{"formula": "amorphous InGaZnO4 of low density (5.24 g/cm³)", "case": "O atom (of a hydroxyl; neighbours In at 2.02 Å (which has 4 O), In at 2.12 Å (5 O); H at 0.996 Å; 1.0 Å from the defect) at interstitial H (charge +1; as a hydroxyl; nearest metals Zn at 2.4 Å, In at 2.5 Å, In at 2.7 Å, In at 2.7 Å and Zn at 3.6 Å)", "xc": "LAK on r2SCAN geometries", "remark": "such values missed their lab check; a learned potential made the glass", "nuclear quadrupole coupling constant C_Q of ¹⁷O [MHz]": 6.62, "ηQ": 0.43}